Relaxed structures from a DFT study of an ordered monolayer of the phosphonic acid C11H25O3P (R-PO(OH)2 → RPO3H* + ½ H2, R = undecyl) on bare Ta(110)

They can include metastable forms, forms that only their symmetry keeps from distorting, and reference structures, such as a clean host or a free molecule. Many lattices were held, and may come from another functional. Learned potentials proposed many of the starting structures, and made any amorphous part.

A slab (22 C, 48 H, 6 O, 2 P and 28 Ta atoms), relaxed in rev-vdW-DF2 with the first 14 atoms held:
106
Lattice="8.5572 8.0679 0 -3.8032 2.6893 0 0 0 42" pbc="T T F"
Ta -1.902 1.345 1
Ta 0.951 1.345 1
Ta 0 4.034 1
Ta 2.852 4.034 1
Ta 1.902 6.723 1
Ta 4.754 6.723 1
Ta 3.803 9.412 1
Ta 0 0 3.329
Ta -0.951 2.689 3.329
Ta 1.902 2.689 3.329
Ta 0.951 5.379 3.329
Ta 3.803 5.379 3.329
Ta 2.852 8.068 3.329
Ta 5.705 8.068 3.329
Ta 0.931 1.328 5.638
Ta -0.008 4.028 5.589
Ta 3.823 9.451 5.622
Ta 2.862 4.04 5.668
Ta 1.907 6.711 5.699
Ta 4.766 6.729 5.694
Ta 6.637 9.42 5.653
Ta 1.932 2.611 7.824
Ta -0.973 2.716 7.827
Ta 2.912 8.169 7.815
Ta 0.917 5.257 7.907
Ta 3.793 5.354 8.006
Ta -0.01 0.057 8.139
Ta 5.645 8.181 8.115
O 5.396 5.269 9.648
O 2.272 5.494 9.708
O -0.237 0.264 10.285
O 5.758 8.014 10.291
P 2.038 6.776 10.55
H 4.17 7.385 10.817
H -2.523 2.407 10.998
P 7 8.505 11.072
H 3.643 3.714 11.185
O 3.348 7.149 11.355
O -1.79 1.947 11.51
H 1.172 4.312 11.834
C 0.777 6.443 11.775
H 3.816 9.296 12.278
H 4.508 4.629 12.444
C 0.97 5.132 12.549
C 7.227 7.585 12.601
H -1.126 4.647 12.671
H 5.113 7.155 12.822
H 1.853 5.21 13.211
H 8.04 8.085 13.16
C -0.275 4.786 13.367
C 5.978 7.38 13.465
H 0.185 2.682 13.567
H 2.68 8.015 13.885
H -0.541 5.64 14.021
H 5.729 8.311 14.006
C -0.108 3.529 14.218
H -2.186 2.954 14.262
C 6.147 6.218 14.448
H 4.039 5.733 14.465
H 0.728 3.676 14.932
C -1.377 3.167 14.989
C 4.858 5.881 15.199
H 3.152 9.132 15.171
H -0.881 1.087 15.355
H 1.49 6.465 15.45
H -1.714 4.045 15.574
H 4.548 6.744 15.819
C -1.212 1.974 15.93
H 5.254 9.488 15.985
H 2.876 4.114 16.067
C 1.174 7.324 16.075
H -0.395 2.186 16.649
C 6.07 9.705 16.703
C 3.684 4.281 16.808
H 1.986 7.472 16.814
H 0.336 4.873 17.099
H 6.558 7.633 17.1
H -2.818 2.531 17.268
H 3.358 5.147 17.416
H 1.717 2.501 17.697
C 0.006 5.74 17.706
H 4.128 7.989 17.713
C 6.224 8.526 17.663
C 2.516 2.697 18.44
H 0.81 5.913 18.449
C 4.946 8.192 18.433
H 7.037 8.746 18.383
H -0.804 3.303 18.787
H 5.432 6.115 18.785
H 2.177 3.573 19.025
H 4.622 9.076 19.014
H 0.57 0.914 19.342
C -1.153 4.179 19.368
H 2.994 6.422 19.428
C 5.099 6.993 19.37
C -2.451 3.823 20.093
H -0.36 4.381 20.115
C 3.816 6.653 20.127
H 5.912 7.2 20.093
H -1.958 1.736 20.51
H 0.994 2.017 20.652
H 3.951 5.779 20.784
H 3.487 7.498 20.754
C -2.307 2.636 21.045
H -3.263 2.388 21.532
H -1.574 2.852 21.839

A slab (22 C, 48 H, 6 O, 2 P and 28 Ta atoms), relaxed in rev-vdW-DF2 with the first 14 atoms held:
106
Lattice="8.5572 8.0679 0 -3.8032 2.6893 0 0 0 42" pbc="T T F"
Ta -1.902 1.345 1
Ta 0.951 1.345 1
Ta 0 4.034 1
Ta 2.852 4.034 1
Ta 1.902 6.723 1
Ta 4.754 6.723 1
Ta 3.803 9.412 1
Ta 0 0 3.329
Ta -0.951 2.689 3.329
Ta 1.902 2.689 3.329
Ta 0.951 5.379 3.329
Ta 3.803 5.379 3.329
Ta 2.852 8.068 3.329
Ta 5.705 8.068 3.329
Ta 0.94 1.334 5.625
Ta -0.005 4.025 5.604
Ta 3.822 9.446 5.592
Ta -1.907 1.368 5.671
Ta 2.865 4.043 5.659
Ta 1.901 6.7 5.694
Ta 4.748 6.713 5.685
Ta 1.931 2.624 7.804
Ta 2.917 8.169 7.798
Ta 0.924 5.256 7.943
Ta -0.918 2.744 8.011
Ta 3.787 5.356 8.023
Ta 8.533 8.073 7.985
Ta 5.649 8.152 8.085
O 5.403 5.341 9.658
O 2.271 5.559 9.757
O -0.095 0.193 10.218
O 5.875 8.202 10.298
O -1.363 2.37 10.407
H -2.308 2.75 10.454
P 2.049 6.86 10.571
H 4.149 7.511 10.839
P 7.172 8.855 10.791
H 3.663 3.758 11.193
O 3.354 7.253 11.389
C 0.781 6.554 11.8
H 1.241 4.447 12.008
H 4.468 4.778 12.409
C 7.318 8.873 12.582
H 3.942 9.415 12.606
H -0.301 1.365 12.749
C 0.996 5.304 12.661
H -1.077 4.727 12.77
H 5.282 6.917 13.026
H 6.506 9.503 12.985
H 1.859 5.454 13.337
C 7.357 7.505 13.285
C -0.257 4.972 13.476
C 6.003 7.078 13.849
H 0.345 2.94 13.903
H 3.214 3.178 14.034
H 2.627 7.658 14.113
H 4.271 10.26 14.124
H -2.132 3.196 14.428
C -0.06 3.812 14.45
H 5.592 7.909 14.456
H 3.993 5.305 14.701
C 6.098 5.829 14.724
C -1.344 3.411 15.177
H 0.714 4.08 15.195
C 4.793 5.495 15.444
H -0.805 1.34 15.516
H 3.088 8.673 15.483
H -1.719 4.273 15.762
H 1.449 6.101 15.815
H 4.46 6.38 16.021
C -1.181 2.202 16.099
H 5.297 9.671 16.062
H 2.825 3.742 16.396
C 1.113 6.988 16.386
C -2.473 1.807 16.815
H -0.397 2.419 16.852
C 3.622 3.972 17.131
H 1.915 7.191 17.122
H 6.598 7.795 17.125
H -2.842 2.666 17.408
H 0.331 4.604 17.564
H 3.277 4.87 17.677
H 4.149 8.073 17.692
C 6.235 8.655 17.722
H 1.673 2.247 18.091
C -0.039 5.494 18.108
C 4.943 8.266 18.442
H 7.023 8.854 18.475
H 5.432 6.182 18.733
C 2.468 2.45 18.837
H 0.742 5.737 18.855
H 4.586 9.123 19.045
H -0.843 3.063 19.175
C 5.096 7.04 19.343
H 2.12 3.325 19.418
H 2.987 6.48 19.377
H 0.502 0.665 19.755
C -1.197 3.93 19.763
C 3.81 6.675 20.085
H 5.905 7.227 20.074
C -2.497 3.567 20.48
H -0.406 4.132 20.509
H 3.94 5.773 20.704
H 3.487 7.495 20.747
H 0.96 1.705 21.121
H -2.376 2.676 21.116
